- TiSi2C3 [Imm2]: DFT (PBEsol) bulk modulus 200 GPa
- Bi2Te3 (bismuth(III) telluride) [R-3c]: TASK computed smallest direct gap 1.254 eV [measured: Bi2Te3 (R-3m): smallest direct gap = 0.18 eV]
- CsLiH2 [R3m]: DFT (PBEsol) formation energy -0.08 eV/atom
- Co3PtN [Pm-3m]: vdW-DF-cx (remark: doubtful: it includes the strain energy of another functional's geometry) formation energy -0.15 eV/atom
- Li2ZnSc2Se4S [Cm]: r2SCAN meta-GGA density 3.450 g/cm³, mean distance to the nearest neighbour 2.463 Å, lattice constant a 21.40 Å, lattice constant b 4.123 Å, lattice constant c 5.864 Å, β of the conventional cell 105.8 °
- Ba3Ti2S7 [I4/mmm], at 2 GPa: DFT (PBEsol) change in volume -2.719 %
- Ir2SOCl2 [Pm]: DD-PBE0 computed band gap 2.10 eV
- NaCu2VSe4 [P-42m]: HSE06 hybrid DFT density 3.760 g/cm³, mean distance to the nearest neighbour 2.408 Å, lattice constant a 5.644 Å, lattice constant c 7.165 Å, mean distance from the Na site to its 4 nearest neighbours 2.912 Å